{"compound": "orthorhombic NiErGe2", "space_group": "Immm, #71", "method": "r²SCAN", "Er-5d N(E_F) per eV per Er atom": 0.45, "Ni-3d N(E_F) per eV per Ni atom": 0.36, "Ge-4s N(E_F) per eV per Ge atom": 0.034, "Ge-4p N(E_F) per eV per Ge atom": 0.22}